Within r²SCAN, RhPtSb in F-43m is found to have a calculated band gap with SOC of 0.00 eV. Within r²SCAN, SnPtCa in Pnma is found to have a calculated band gap with SOC of 0.00 eV.